Computed values

Bi4Se3S3 [R3m]; HSE06+D3; formation energy -0.4 eV/atom
SnY4Te3 [Cmmm]; r²SCAN+rVV10; formation energy -1.5 eV/atom
chalcopyrite-type CuPN2; r²SCAN+rVV10; formation energy -0.3 eV/atom
VBiCa2O6 [Cmc21]; r²SCAN; formation energy -2.7 eV/atom
YCuSi [P63/mmc]; PBEsol; formation energy -0.7 eV/atom
ZnCu2SiTeSe3 [Cm]; r²SCAN; formation energy -0.4 eV/atom
Ti4MoRe5 [P4/mmm]; r²SCAN; formation energy -0.4 eV/atom
Au2TeS [Cm]; r²SCAN+D4; formation energy -0.1 eV/atom
SnPd3Sr3 [Cmcm]; r²SCAN+rVV10; formation energy -0.7 eV/atom
Mg4La3Si4 [Immm]; r²SCAN; formation energy -0.5 eV/atom
CaLu2O4 [Pnma]; r²SCAN; formation energy -3.6 eV/atom
NiIn2GeO6 [P21/c]; r²SCAN+U; formation energy -1.8 eV/atom